DFT results

| formula | space group | functional | remark | magnetic moment [Bohr magnetons per atom] |
|---|---|---|---|---|
| Al2SnAs2Se | R3m | r²SCAN | - | 0.0 |
| Cr2MnSb3 | P6_3/mcm | r²SCAN | - | 1.7 |
| TiFeCo4Si2 | P4/mmm | r²SCAN | - | 1.0 |
| CsNa2FeAs2 | C2/m | r²SCAN | - | 0.0 |
| CdGaBO4 | I-4 | r²SCAN | - | 0.0 |
| GdZn3P3 | P63/mmc | r²SCAN+rVV10 | the magnetic order is undecided | 0.0 |
| K2LiMoCl6 | R3 | r²SCAN+U+rVV10 | the magnetic order is undecided | 0.1 |
| Y2ScH6 | I4/mmm | r²SCAN | - | 0.0 |
| Li2MgS2 | P-3m1 | r²SCAN | - | 0.0 |
| sodium tetrahydroxyborate (NaB(OH)4) | P2_12_12_1 | r²SCAN+rVV10 | - | 0.0 |
| RbKO | F-43m | r²SCAN | - | 0.0 |
| ScCuB4 | Cmmm | GGA-PBE | - | 0.0 |
| TlHgI3 | Pnma | r²SCAN+rVV10 | - | 0.0 |
| Gd2MnFeC4 | Pm | r²SCAN | the magnetic order is undecided | 1.2 |
| LiZnGaP2 | P-4m2 | r²SCAN+rVV10 | - | 0.0 |
| CaCuSn | Imm2 | r²SCAN | - | 0.0 |